Computed values

| formula | space group | case | method | remark | result |
|---|---|---|---|---|---|
| HfO2 | Pca21 | Al on Hf's site next to N on O's site, charge +1, spin 1/2, on the O site with 3 Hf at a mean 2.10 Å, about C1 symmetry, nucleus: Hf with 6 O at 2.03 to 2.20 Å and 1 N at 2.34 Å, 2.34 Å from the atom with the most spin | DD-PBE0 on HSE06 geometries | the electron may be partly the host's own; the isotropic part lacks core polarization | Hf-177 isotropic HFCC -14.5 MHz; axial part (A∥ − A_iso)/2 of the ¹⁷⁷Hf hyperfine tensor -0.59 MHz |
| amorphous SiO2 surface with 4.1 OH groups per square nanometer | - | reaction (O)2Sn(NMe2)2* + H2O → (O)2Sn(NMe2)(OH)* + HNMe2 (co-reactant's ligand exchange; following O-H* + Sn(NMe2)4 → O-Sn(NMe2)3* + HNMe2 and then O-H* + O-Sn(NMe2)3* → (O)2Sn(NMe2)2* + HNMe2; the grafted Sn is bonded to two O of the surface), 1.45 nm² surface cell | r2SCAN+rVV10 | this method missed its lab check on barriers; one patch of a glass that a learned potential made | activation energy from the adsorbed state 0.39 eV; ΔE‡ relative to separated reactants -0.41 eV; ΔE‡_rev (adsorbed products → TS) 1.17 eV; overall energy barrier including desorption (largest rise from any state to a subsequent one) 1.53 eV |